Simulation summary

antipolar orthorhombic (Pbca) ZrO2 with Sc on 18.8% of the cation sites and compensating vacancies on 4.69% of the O sites, stress-free, one quasi-random Zr26Sc6O61 cell / r2SCAN (remark: not checked against measurements; a more distorted form of the stress-free polar phase is lower) / total energy difference with respect to the polar Pca2_1 polymorph: -24.7 meV per formula unit
acetylacetone (enol) adsorbed on Si(100)-(2×1), with one OH and one H on each dimer, and every OH on the same side of the row, coverage 0.85 per nm², intact / r²SCAN+rVV10 (remark: at best metastable, as a reacted form is lower in r2SCAN+rVV10) / shortest O-H···O hydrogen bond length, from surface H to acceptor O: 1.65 angstrom / largest O-H bond length change, adsorbed minus free molecule: -0.030 angstrom
[Al(C4H3O6)(H2O)3]⁰(aq), octahedral, singlet, ligand bound by 1 alcohol O and 2 carboxyl O, protonated at alcohol O; ligand, in any protonation state: L-tartrate / ωB97M-V/SMD//B3LYP-D4 with no outer waters / Wiberg bond order from Al to the ligand's alcohol O: 0.50 / minimum Wiberg bond order between Al and a carboxyl O of the ligand: 0.40 / WBI_max for Al–O(carboxyl): 0.41 / smallest Al–O(water) Wiberg bond index (WBI): 0.33 / largest Wiberg index between aluminum and any aqua ligand: 0.34
O vacancy in a stack of amorphous HfO2 and amorphous SiO2 between TiN(001) electrodes with 1.7 more O per nm², 2.0 Å from the electrode's outer plane at interface 2 (with the amorphous SiO2), at a site bonded to 1 Si + 1 Ti, 8.6×10¹³ per cm² / PBEsol (remark: one site in one model) / number of electrons transferred from the defect to the electrode (Bader): 0.23
gaseous Si(SiH3)Cl⁺, doublet, cation of: chloro(silyl)silicon / ωB97X-D3(BJ) / zero-point vibrational energy: 0.719 eV / lowest harmonic vibrational frequency: 53 1/cm / highest normal-mode frequency (harmonic): 2338 1/cm
substrate-free HfO2 film 6 cation layers thick, cut parallel to the (-111) plane of the monoclinic P21/c crystal, bare, doped with 2 Nd for Hf and 1 O vacancy per 44 Å² cell, dopants in the middle layers / PBEsol on r²SCAN+rVV10 geometries (remark: not checked against measurements) / solution energy (taking up hexagonal Nd2O3 and giving off monoclinic HfO2): 0.898 eV per Nd / magnitude of the doping-induced change in the vacuum-level step: 0.39 eV
a-InGaZnO (In:Ga:Zn = 1:3:6), Zn atom (neighbours O at 1.97, 2.00, 2.05, 2.08 and 2.15 Å; nearest metal Zn at 2.78 Å; 4.03 Å from the defect) at interstitial H (charge 0; as H on metal; nearest metals Zn at 1.7 Å, Zn at 1.7 Å, Zn at 2.6 Å, Zn at 3.3 Å and Ga at 3.4 Å) / LAK on r²SCAN geometries (remark: a learned potential made the glass; the structure isn't a minimum in HSE06; this form is never the stable one in HSE06) / site-projected s spin magnetisation (PAW sphere): -0.004 electrons / l = 1 projected spin population in the atom's PAW augmentation sphere: -0.003 electrons / d spin density integrated over the atom's PAW sphere: 0.013 electrons
pristine (001) facet of m-HfO2, C atom (bonded to H and 2 C) of intact adsorbed acetylacetone (enol), coverage 0.95 per nm² / HSE06 ΔSCF on r²SCAN+rVV10 geometries (remark: not checked against measurements; the surface is metastable, as it has a lower form; at best metastable, as a reacted form is lower; a bond of the surface opens) / C 1s core-level shift with respect to the C bound to H and 2 C atoms in gaseous Hacac: -0.71 eV
reaction Ir(cod)* → Ir(cyclo[CCH2CH2CHCHCH2CH2CH])* + H* on Ir(211), cod: 1,5-cyclooctadiene / rev-vdW-DF2 / C-H bond length in the transition state (breaking bond): 1.43 angstrom / absolute value of the transition-state imaginary frequency, frozen slab: 750 1/cm / transition-state net Bader charge of the adsorbate: 0.18 e / ZPE correction to Ea,fwd: -0.14 eV
an isolated pair of neutral Sn and Os atoms, lowest electronic state found / scalar-relativistic r²SCAN / energy gap between the two lowest electronic configurations found at 0.4 Å: 0.10 eV / energy gap between the two lowest electronic configurations found at 0.45 Å: 0.84 eV / energy gap between the two lowest electronic configurations found at 0.5 Å: 0.56 eV / energy gap between the two lowest electronic configurations found at 1.5 Å: 0.22 eV / energy gap between the two lowest electronic configurations found at 1.6 Å: 0.60 eV / energy gap between the two lowest electronic configurations found at 1.8 Å: 0.04 eV
reaction Pt(MeCp)(CH3)3* + H* → Pt(MeCp)(CH3)2* + CH4* on Si-terminated PtSi(011) (axes b < a < c) / rev-vdW-DF2 / Pt-C bond length in the transition state (breaking bond): 2.46 angstrom / TS C···H distance (bond formation): 1.51 angstrom / absolute value of the transition-state imaginary frequency, frozen slab: 811 1/cm / transition-state net Bader charge of the adsorbate: -0.56 e / ZPE correction to Ea,fwd: -0.09 eV
zincblende AsGa (#216), substitutional Mg impurity at the Ga site (MgGa), charge -1, no free-carrier scattering, 1e20 defects/cm³ / PBEsol (partly with r²SCAN force constants) + T-matrix and Boltzmann transport (remark: the same calculation in r2SCAN missed its lab check on dopants that give free carriers; the defect's scattering is probably a little low) / phononic thermal conductivity kph at 200 K: 37.7 W m-1 K-1 / phononic thermal conductivity kph at 400 K: 19.8 W m-1 K-1 / phononic thermal conductivity kph at 600 K: 13.2 W m-1 K-1
single Ni atom on freestanding monolayer 1H-WS2 with one W and three adjacent S atoms removed from the upper face, where it lands from above, in a periodic sheet of 77 atoms / r²SCAN+rVV10 / highest occupied molecular orbital (HOMO) energy with respect to the vacuum on the atom's side of the sheet: -5.56 eV / energy of the lowest unoccupied state referenced to the atom-side vacuum level: -5.13 eV
dissociative ionization of gas-phase HfCl2Br by electron impact to give HfCl2⁺ + Br + 2e⁻ / B2GP-PLYP-D3(BJ)//ωB97X-D3(BJ) (remark: not checked against measurements) / reaction threshold energy from thermochemistry at 0 K: 12.03 eV
the aqueous cleavage of the Sn-O bond of Sn(CH3)(OH)2-OSn(OH)2CH3 (a cluster model of a tin-oxo resist) by NH3, 3 further explicit waters, etchant at 1 mol/L, a path on which the metal first binds the new group / ωB97M-V/SMD//B3LYP-D4 (remark: this method missed its lab check; includes the metal's uptake of water; the metal may hold too few waters; forms with a further bridge, which can be much lower, were left out) / ΔE_elec of the product complex vs. separated reactants: -84.4 kJ/mol
(111) surface of TiN with a full oxygen overlayer where the next nitrogen layer would lie and hydrogen on every third oxygen atom, C atom (in C4H8O; bonded to 2 H and 2 C; one of 2 alike) of reacted butanal (turned into C4H9O2 (with OH from the slab, on Ti)), coverage 1.08 per nm² / PBEsol ΔSCF on r²SCAN+rVV10 geometries (remark: not checked against measurements; an idealized termination; other products may be lower; the hole is probably overscreened in this small cell) / core-level C 1s binding-energy shift (relative to C bonded to 2 H and 2 C in gaseous butanal, 1.52 and 1.52 Å from its heavy neighbours, after adding the adsorbate-free surface's work function): -2.33 eV
cyclo[CH2CH2CH2CH2CH](ads) → cyclo[CH2CH2CH2CHCH](ads) + H(ads) on the mixed Ru/Si-terminated (110) surface of CsCl-structured RuSi / optB88-vdW//rev-vdW-DF2 (remark: the same calculation in rev-vdW-DF2 missed its lab check) / activation energy from the adsorbed reactant: 0.80 eV
amorphous In-Zn-O with In:Zn = 5:1, Zn atom (neighbours O at 1.98, 2.03, 2.03 and 2.09 Å; H at 1.85 Å; nearest metal Zn at 2.98 Å; 1.85 Å from the defect) at interstitial H (charge 0; as H on metal; nearest metals Zn at 1.9 Å, Zn at 2.8 Å, Zn at 3.0 Å, In at 3.0 Å and In at 3.1 Å) / HSE06 on r²SCAN geometries (remark: a learned potential made the glass; this form is never the stable one in HSE06) / site-projected s spin magnetisation (PAW sphere): -0.008 electrons / l = 1 projected spin population in the atom's PAW augmentation sphere: 0.006 electrons / d spin density integrated over the atom's PAW sphere: 0.036 electrons
gas-phase reaction Al(CH3CH(CH3)O)(CH3)2 + HOSiH2OSiH2OH → Al(OSiH2OSiH2OH)(CH3CH(CH3)O)(CH3) + CH4, second reactant: a molecular model of a pair of neighbouring silanols; surface modeled: silica / ωB97X-D3(BJ) / bond length r(Al–C) (reactant 1, reacting bond): 1.95 angstrom / Mayer bond order of the reacting Al-C bond in the first reactant: 1.08 / Hirshfeld partial charge on the Al atom of the first reactant: 0.61 e / R_H–O (reacting bond in reactant 2): 0.97 angstrom / Mayer bond order in reactant 2 of the H–O bond involved in the reaction: 0.93
a-InGaZnO (In:Ga:Zn = 4:1:1), O atom (bonded to 4 In at 2.15 to 2.19 Å), defect-free, quenched sample 4 / r2SCAN (remark: such values missed their lab check; a learned potential made the glass) / ¹⁷O quadrupole coupling C_Q (eQV_zz/h): 1.34 MHz / asymmetry parameter η of the electric field gradient tensor: 0.58
rutile GeO2, O vacancy defect (VO), charge +2 / r2SCAN (remark: such values missed their lab check) / mean initial-state O 1s binding energy shift of 2 atoms at 3.2 Å from the defect centre, relative to the pristine crystal: 0.46 eV / initial-state O 1s core-level shift ΔEB with respect to the perfect crystal for the atom at 3.9 Å from the defect centre: 1.04 eV
Ru(CO) adsorbed on Ru(0001) precovered with 9.8 CO per nm², 1.02 nm² cell / RPBE//rev-vdW-DF2 (remark: the same calculation in rev-vdW-DF2 missed its lab check on clean surfaces; an adsorbed state may be short-lived) / ΔE_form (ref. Ru(s), CH4(g), H2O(g), H2(g)): 4.07 eV / coverage-induced change in adsorption energy from the clean surface (positive if weaker): 1.55 eV
a-InGaZnO (In:Ga:Zn = 5:1:6), O atom (bonded to 4 Zn; 3.45 Å from the defect) at interstitial H (charge -1; as a hydroxyl; nearest metals Zn at 2.3 Å, In at 2.6 Å, In at 2.8 Å, Zn at 2.9 Å and In at 2.9 Å) / LAK on r²SCAN geometries (remark: such values missed their lab check; a learned potential made the glass; it may ionize in a larger cell; metals trap two of the electrons, and in HSE06 such forms are almost never as stable as charge +1) / ¹⁷O quadrupole coupling C_Q (eQV_zz/h): 2.87 MHz
α-quartz SiO2 (P3221), N on O's site next to interstitial Cu, charge +1, spin 1/2, about C1 symmetry, nucleus: Cu with 1 N at 1.82 Å and 3 O at 1.93 to 2.31 Å, part of the defect and with the most spin / r²SCAN on HSE06 geometries (remark: transition-metal guests' couplings missed their lab check; the orbital term is left out, and may be large) / ⁶³Cu anisotropic hyperfine constant b (A∥ = a + 2b): 218 MHz
SiI2CH3* dissociation to CH3* + SiI2* on Mo3Si(110)-Si / rev-vdW-DF2 / C-Si bond length in the transition state (breaking bond): 2.35 angstrom / absolute value of the transition-state imaginary frequency, frozen slab: 234 1/cm / transition-state net Bader charge of the adsorbate: -0.52 e / ZPE correction to Ea,fwd: -0.04 eV
clean C54-TiSi2(001) surface, reaction HfCl4 → HfCl4* (between the inhibitors) at a full inhibitor layer of bis(dimethylamino)dimethylsilane (bound by SiMe2(NMe2)2 → SiC4H12N* + C2H6N*; 1.3 per nm²), 1.57 nm² cell / r²SCAN+rVV10 (remark: not checked against measurements; the slab has a lower form) / ΔE, separated reactants → adsorbed products: -2.85 eV
amorphous hydrogenated silicon carbonitride (a-SiCN:H) containing 39 at.% hydrogen (Si36N22C28H54 model), reaction Si-C + HF → Si-F + H-C of one molecule with one Si-C bond, at the bond with the lowest transition state found / r²SCAN+rVV10 (remark: barely checked against measurements; the glass is a bond-switching model; probably about 0.2 eV too low, to judge by coupled cluster on molecules) / energy barrier relative to the most stable pre-reaction complex at the bond: 0.56 eV
substoichiometric polar Pca2_1 Hf0.75Zr0.25O2 with uncompensated oxygen vacancies occupying 6.25% of the O sublattice, stress-free, one quasi-random Hf24Zr8O60 cell, single domain, axis 1 the long one and 3 along the polarization as counted from fluorite / LDA (remark: not checked against measurements) / elastic stiffness coefficient c11 (Voigt notation): 396 GPa / elastic stiffness coefficient c22 (Voigt notation): 382 GPa / elastic stiffness coefficient c33 (Voigt notation): 334 GPa / elastic stiffness coefficient c23 (Voigt notation): 126 GPa / elastic stiffness coefficient c13 (Voigt notation): 128 GPa / elastic stiffness coefficient c12 (Voigt notation): 166 GPa
single-layer MoS2 on CaC sites between a lower WS2 layer on AbA sites and an upper WS2 layer on AcA sites, sites lettered from the bottom, anions in capitals, strained to a common lattice / r²SCAN+rVV10 (remark: not checked against measurements) / sheet density of electrons donated by layer 1 to layer 2 above: -0.78 ×10¹² cm⁻² / sheet density of electrons donated by layer 2 to layer 3 above: -0.84 ×10¹² cm⁻²
*TiI4 + *AlH2 → *AlH2I + *TiI3 on Al-terminated Al3Ti(110) / harmonic transition-state theory on r²SCAN+rVV10//rev-vdW-DF2 (remark: the same calculation in rev-vdW-DF2 missed its lab check on barriers; may include the slab's own magnetism) / lg(kf/s⁻¹) at 200 °C, site-normalised, unit coverages: 10.4 / lg(kf/s⁻¹) at 300 °C, site-normalised, unit coverages: 10.8 / lg(kf/s⁻¹) at 400 °C, site-normalised, unit coverages: 11.1 / log₁₀(k_−1/s⁻¹), reverse step, per site with θ = 1 for each reacting adsorbate, T = 300 °C: 8.5
isolated neutral Be–In diatomic system, lowest electronic state found, head-on collision, by centre-of-mass energy / scalar-relativistic Hartree-Fock (remark: not checked against measurements) / apsis of the collision at 1000 eV: 0.3662 angstrom / apsis of the collision at 3000 eV: 0.2282 angstrom
In2O3 (amorphous), O atom (bonded to 3 In; to 4 In without the defect; 2.65 Å from the defect) at an O vacancy holding two H (charge +2; as one H on metal and a hydroxyl; the missing O was bonded to 4 In; nearest metals In at 2.1 Å, In at 2.5 Å, In at 2.8 Å, In at 2.9 Å and In at 3.5 Å) / HSE06 on r²SCAN geometries (remark: such values missed their lab check; a learned potential made the glass) / ¹⁷O quadrupole coupling C_Q (eQV_zz/h): 5.15 MHz